Compound; Symmetry; Functional; N(E_F) including spin-orbit coupling [per eV per atom]
TaHgSe2; P-6m2; r2SCAN+rVV10; 0.57
CrAgAu6; P4/mmm; r²SCAN; 0.29
Sr2Au4Ga3Bi; P-4m2; r²SCAN; 0.45
PtLaGe2; Immm; r²SCAN; 0.30